| compound | symmetry | functional | remark | energy of mixing ΔE<sub>mix</sub> (reference states: BaGa<sub>2</sub>SiSe<sub>6</sub> and BaAl<sub>2</sub>SiSe<sub>6</sub>, both in space group P1) [meV atom⁻¹] |
|---|---|---|---|---|
| BaAlGaSiSe6 | P1 | r²SCAN+D3(BJ)-ATM | doubtful: it includes the strain energy of another functional's geometry | 1.203 |